ordered Mg0.5Zn0.5O (R-3m, rhombohedral), -0.5% [11-20] uniaxial strain / GGA-PBEsol / cell length c 29.38 angstrom / theoretical density 5.304 g/cm³ / average nearest-neighbour interatomic distance 2.109 angstrom / d_min(Zn–first shell) 2.128 angstrom / distance from Zn to its farthest first-shell neighbor 2.147 angstrom / average Poisson strain 0.132 %
MgNiO2 (R-3m, rhombohedral), biaxial ε_∥ = +1.2%, (0001) plane / GGA-PBEsol / CBM effective mass 1.82 m_0
hafnium monosilicide (HfSi) (Cmcm, orthorhombic) / GGA-PBE / theoretical density 8.537 g/cm³ / average nearest-neighbour interatomic distance 2.723 angstrom / a-axis lattice constant 3.738 angstrom / b lattice parameter 6.460 angstrom / cell length c 6.656 angstrom / mean distance d_avg of the 10 nearest atoms from the Hf site 3.046 angstrom; vs lab value: HfSi (Pnma): density 10.28 g/cm³ (X-ray)
hexagonal GST-147 (P-3m1, trigonal), biaxial ε_∥ = +2%, (0001) plane / HSE06@PBE (remark: doubtful: the step to a band edge, which was taken from another method's bands, may not hold here) / calculated band gap E_g 0.22 eV; vs lab value: GeSb4Te7 (amorphous): optical gap 0.5 eV (film, optical transmission)
RbLiSn2Cl6 (P4/mmm, tetragonal), at 3 GPa / GGA-PBE / CBM effective mass 0.12 m_0
PdCoB2 (Pmn21, orthorhombic), lattice fixed to that of FeCoB2 / GGA-PBEsol / average nearest-neighbour interatomic distance 1.920 angstrom / mean distance d_avg of the 7 nearest atoms from the Pd site 2.217 angstrom
InGa2P3 (P3m1) / revPBE+D3(BJ)+SOC / calculated lowest direct band-gap energy E_dir 1.059 eV
L12 TiPt3, lattice fixed to that of TiAl3 / GGA-PBEsol (remark: doubtful) / DOS near E_F (about ±0.2 eV) 0.385 states/eV per atom
hexagonal-diamond germanium (P63/mmc, hexagonal), biaxial ε_∥ = +1.5%, (0001) plane / Tersoff (force field) / strain energy 5.692 meV/atom / average in-plane stress (tensile positive) 2.615 GPa
CdNi2O4 (Fd-3m, cubic), spin-paired calculation / GGA-PBEsol / E − E(FM start) 76.48 meV per Ni atom
MnFePt2 (Pmmm, orthorhombic) / r²SCAN (remark: not the ground state) / DOS near E_F (about ±0.2 eV) 0.518 states/eV per atom / average v_F 5.081 10⁵ m/s / spin polarization near E_F -44.98 % / highest spin magnetic moment among all atomic sites 4.000 μ_B
VTaCSi (R3m, rhombohedral), +2.4% (0001) biaxial strain, out-of-plane dimension fixed / MACE-MPA-0 (machine-learned potential) / strain energy 18.29 meV/atom / average in-plane stress (tensile positive) 9.053 GPa
FeCo4 (I4/mmm, tetragonal), -1% [100] uniaxial strain / DFT-LDA / DOS near E_F (about ±0.2 eV) 1.102 states/eV per atom / spin polarization near E_F -42.15 % / highest spin magnetic moment among all atomic sites 2.412 μ_B
ZrGeSi (F222, orthorhombic) / DFT-LDA / DOS near E_F (about ±0.2 eV) 0.344 states/eV per atom
CdBeSeTe (P3m1) / DFT-LDA / calculated lowest direct band-gap energy E_dir 0.530 eV
WTeSe, sheet, on the lattice of WTeS / GGA-PBEsol / lowest Γ-point phonon frequency excluding acoustic modes (imaginary reported as negative) 86.61 cm⁻¹
MgFeF4 (Cmmm), -1.5% uniaxial strain along [001] / GGA-PBEsol / a-axis lattice constant 6.718 angstrom / b lattice parameter 6.884 angstrom / cell length c 2.980 angstrom / theoretical density 3.762 g/cm³ / average nearest-neighbour interatomic distance 1.996 angstrom / d_min(Fe–first shell) 2.046 angstrom
α-silver difluoride (Pbca, orthorhombic) / r2SCAN+D3(BJ) / DOS near E_F (about ±0.4 eV) 0.523 states/eV per atom
In2GeSiO7 (Cm, monoclinic), under uniaxial strain of +1.5% in the [100] direction, other dimensions fixed / PBE+D3(BJ) (remark: doubtful) / hole effective mass (harmonic mean over directions) 1.658 m_0
Mg2Zn3CdO6 (Cm, monoclinic), +3% [010] uniaxial strain / GGA-PBEsol / distance from Cd to its farthest first-shell neighbor 2.182 angstrom / average Poisson strain -1.139 %
fluorite-type cobalt disilicide (Fm-3m, cubic), at 3 GPa / GGA-PBEsol / DOS near E_F (about ±0.2 eV) 0.332 states/eV per atom / average v_F 7.656 10⁵ m/s / directionally averaged bare plasma frequency 6.529 eV / ρ × λ (directional average) 9.127 10⁻¹⁶ Ω m²; vs lab value: CoSi2 (Fm-3m) at ambient pressure: plasma energy 5.8 eV (optical)
SrRu2As2 (I4/mmm, tetragonal), -3% [100] uniaxial strain / GGA-PBEsol / V/N 19.0 Å^3/atom
ZrSi3O8 (P2/m) / MACE-MPA-0 (machine-learned potential) / V/N 9.2 Å^3/atom
CuVS2 (P-3m1) / r²SCAN (remark: not the ground state) / V/N 15.2 Å^3/atom